{"compound": "the gas-phase reaction SnH3(NEtMe) → SnH4 + MeN=CHMe", "method": "transition-state theory on r²SCAN-D4//PBE0-D3(BJ)", "remark": "not checked against measurements", "log10 of the high-pressure rate constant in s⁻¹ (200 °C)": -12.6, "log10 of the high-pressure rate constant in s⁻¹ (300 °C)": -8.0, "log10 of the high-pressure rate constant in s⁻¹ (400 °C)": -4.9}
{"compound": "the reaction TiCpCl3* + SiH3* → TiCpCl2* + SiH3Cl* on Si-terminated C54-TiSi2(111)", "method": "optB88-vdW//rev-vdW-DF2", "remark": "this method puts whole depositions too far uphill; a pose with a barely broken bond is lower", "reaction energy (each species adsorbed separately) [eV]": 0.07}